compound & space group & system & method & remark & result \\
\hline
calcium ferrite-type magnesium aluminate & - & hole self-trapping & DFT-r2SCAN & - & stabilisation energy of the self-trapped state 1.00 eV; energy level above the valence band maximum 2.90 eV; distortion energy E$_{dist}$ 1.90 eV \\
La$_2$Si$_2$O$_7$ (lanthanum disilicate) & C2/m, #12 & - & r2SCAN with HSE06 band edges & - & p-type doping limit above the VBM 1.73 eV \\
CdZnTe$_2$ & I$\bar{4}$2d, #122 & tellurium antisite on the cadmium site (Te$_{Cd}$) & r2SCAN+rVV10 with HSE06 band edges & - & (-2/-1) charge transition level above the VBM 1.48 eV; (-2/-1) charge transition level below the CBM 0.40 eV \\
ZnWO$_4$ (zinc tungstate) & P2/c, #13 & oxygen-site nitrogen (N$_{O}$), 4g site at (0.24, 0.12, 0.6) & DFT-HSE06 & further charges may be stable & (+2/+3) charge transition level above the VBM 1.08 eV; (+2/+3) charge transition level below the CBM 3.30 eV; (-1/+2) charge transition level above the VBM 1.74 eV; (-1/+2) charge transition level below the CBM 2.65 eV \\
tetragonal lead tellurite & - & missing lead atom (v$_{Pb}$) & r2SCAN with HSE06 band edges & further charges may be stable & (+2/+3) charge transition level above the VBM 0.24 eV; (+2/+3) charge transition level below the CBM 3.58 eV; (-2/+2) charge transition level above the VBM 1.09 eV; (-2/+2) charge transition level below the CBM 2.73 eV \\
alpha-yttrium disilicate & - & (001) slab, top layer O, then O, O and Si, from the bulk band edges & DFT-HSE06 & - & CBM depth below vacuum 1.52 eV \\
Zn$_3$WN$_4$ & Pmn2$_1$, #31 & native zinc interstitial (Zn$_{i}$) & DFT-HSE06 & further charges may be stable & (0/+2) charge transition level above the VBM 2.78 eV; (0/+2) charge transition level below the CBM 1.06 eV \\
Cd$_4$Te$_3$Se & Pmm2, #25 & (010) slab, top layer CdTe, then CdSe, from the bulk band edges & r2SCAN+rVV10 & - & ionization potential 5.57 eV \\
CuGa(Te$_{1-x}$Se$_x$)$_2$ (x = 0.104) & I$\bar{4}$2d, #122 & randomly substituted solid solution & r2SCAN+rVV10 & - & mixing energy 6.5 meV per atom; alloy interaction parameter 0.139 eV per shared site; mass density 5.97 g/cm^3; departure of the cell volume from Vegard's law (positive if larger) 0.0 % \\
frohbergite (iron ditelluride) & - & hydrogen interstitial (H$_{i}$) & r2SCAN with HSE06 band edges & - & (-1/+1) charge transition level above the VBM 0.82 eV; (-1/+1) charge transition level below the CBM 0.27 eV \\
HoGa$_2$ (holmium digallide) & P6/mmm, #191 & (10$\bar{1}$0) slab, top layer half a layer of Ho, then Ga & DFT-r2SCAN & - & work function 3.13 eV \\
β-silicon nitride & - & silicon-site carbon next to nitrogen-site oxygen (C$_{Si}$–O$_{N}$) & PBE0 & some electrons of C_Si–O_N(-3) may be the host's own; the host may rearrange around O_N(-1) & complex binding energy ((C$_{Si}$–O$_{N}$)′′′ from C$_{Si}$′′ + O$_{N}$′, positive if bound) 1.43 eV \\
LiEuSb & Pnma, #62 & (101) slab, top layer Li, then Sb & r2SCAN+rVV10 & - & work function 3.52 eV \\
Ca$_2$Ge$_7$O$_{16}$ & P$\bar{4}$b2, #117 & hole self-trapping & DFT-r2SCAN & - & stabilisation energy of the self-trapped state 0.89 eV; energy level above the valence band maximum 2.21 eV; distortion energy E$_{dist}$ 1.32 eV; activation energy for hopping 0.29 eV \\
La$_2$Pd$_2$O$_5$ & P4$_2$/m, #84 & missing lanthanum atom (v$_{La}$), at the chemical potential limit most favorable to the defect & r2SCAN with HSE06 band edges & further charges may be stable & formation energy with the Fermi level at midgap 2.52 eV \\
Rb$_2$Zn$_2$AsP & P$\bar{6}$m2, #187 & missing rubidium atom (v$_{Rb}$), at the chemical potential limit most favorable to the defect & r2SCAN+rVV10 with HSE06 band edges & - & formation energy with the Fermi level at midgap 0.57 eV \\
tetragonal tungsten trioxide & P4/ncc, #130 & (100) slab, top layer half a layer of WO, then O, from the bulk band edges & DFT-r2SCAN & - & ionization potential 8.74 eV \\
Ba$_2$PdF$_6$ & Cmce, #64 & (100) slab, top layer half a layer of Pd, then 2 F & DFT-r2SCAN & - & E$_{surf}$ 0.27 J/m² \\
As$_2$Se$_3$ (arsenic triselenide) & C2/m, #12 & arsenic-site tin (Sn$_{As}$), 4i position, fractional coordinates 0.3, 0, 0.86 & r2SCAN+rVV10 with HSE06 band edges & further charges may be stable & (0/+1) charge transition level above the VBM 0.95 eV; (0/+1) charge transition level below the CBM 0.10 eV \\
Bi$_2$Pt$_2$O$_7$ (bismuth platinate) & Fd$\bar{3}$m, #227 & bismuth antisite on the platinum site (Bi$_{Pt}$) & r2SCAN with HSE06 band edges & - & number of unpaired spins in charge state +1 0.00; number of unpaired spins in charge state 0 1; number of unpaired spins in charge state -1 0.00 \\
HfZrO$_4$ (HZO) & Pc, #7 & oxygen-site fluorine next to hafnium-site silicon (F$_{O}$–Si$_{Hf}$), alloy in an ordered configuration & DFT-HSE06 & some electrons of Si_Hf(-2) may be the host's own & complex binding energy ((F$_{O}$–Si$_{Hf}$)′ from F$_{O}^{•}$ + Si$_{Hf}$′′, positive if bound) 0.64 eV \\
Ca$_4$GaNbO$_8$ & P2$_1$/c, #14 & (10$\bar{2}$) slab, top layer Ca, then O, from the bulk band edges & DFT-HSE06 & - & ionization potential 4.59 eV \\
Al2V4O9 & C2/c & (100) surface, ending in Al2O3 over O, from the bulk band edges & r2SCAN+U & - & CBM depth below vacuum 4.93 eV \\
Eu$_4$AmO(BO$_3$)$_3$ & Cm, #8 & neutral missing americium atom (v$_{Am}$), at the Am-rich extreme & DFT-r2SCAN & - & ΔE$_f$ 2.79 eV \\
CdZnSe2 & I-42d & Se vacancy, in the growth that favours it most & r2SCAN+rVV10 with HSE06 band edges & further charges may be stable & formation energy in the +2 charge state with the Fermi level at the valence band maximum -0.20 eV; formation energy in the +1 charge state with the Fermi level at the valence band maximum 1.06 eV; formation energy in the 0 charge state with the Fermi level at the valence band maximum 1.65 eV \\
Zr$_2$SeS$_3$ & C2/m, #12 & sulfur-site fluorine (F$_{S}$), Wyckoff position 4i (0.37, 0, 0.05), at the chemical potential limit that most favours the defect & r2SCAN+rVV10 with HSE06 band edges & - & formation energy in the +1 charge state with the Fermi level at the valence band maximum -0.44 eV; formation energy in the 0 charge state with the Fermi level at the valence band maximum 0.89 eV \\
Zr$_9$Pt$_{11}$ & I4/m, #87 & (101) slab, top layer ZrPt, then Pt & DFT-r2SCAN & - & work function 3.97 eV \\
Hf$_3$SiO$_8$ & I$\bar{4}$2m, #121 & (112) slab, top layer O, then O and 2 O, from the bulk band edges & DFT-r2SCAN & - & ionization potential 7.47 eV \\
Mn3B4 & Immm & dilute Cu solute & DFT-r2SCAN & it replaces Mn & dissolution enthalpy under solute-saturated conditions 1.07 eV; volume difference relative to the pure host -0.2 Å³ per solute atom \\
triclinic C8H9CoNO6(010) surface & P-1, #2 & H-terminated, with H, O and H beneath & r2SCAN+rVV10 & - & local moment on the cobalt atoms nearest the surface 2.53 Bohr magnetons \\
GeAsTe$_3$ & P2$_1$/m, #11 & (100) slab, top layer Te, then As & r2SCAN+rVV10 & - & E$_{surf}$ 0.42 J/m² \\
Sc8CoCu2 & C2/m & (010) surface, ending in Sc8CoCu2 over Sc8CoCu2 & DFT-r2SCAN & - & work function 3.48 eV \\